Computed values

r²SCAN on HSE06 geometries run on cubic indium oxide, (V_In–Mg_In) defect complex, charge 0, spin 1, on the In site with 6 O at a mean 2.18 Å and the In site with 6 O at a mean 2.19 Å, about C1 symmetry, nucleus: In with 5 O at 2.09 to 2.16 Å, 3.71 Å from the atom with the most spin finished: e²Qq/h of ¹¹⁵In = 242 MHz, N↑ − N↓ in the atom's Voronoi cell = 0.002 electrons